Simulation summary

formula & system & functional & remark & passivation reaction energy (negative if exothermic) exchanging atoms with double hcp La and hcp Hf (Fermi level at mid-gap of amorphous HfO2) [eV] \\
\hline
V_O with 2 La replacing 2 adjacent Hf near the a-HfO2/a-SiO2 interface & 2.7 Å into the amorphous HfO2 from interface 1 & r2SCAN meta-GGA & one site in one model; includes a wider rearrangement of the stack; a lower structure may be missing; not checked against measurements & -0.96 \\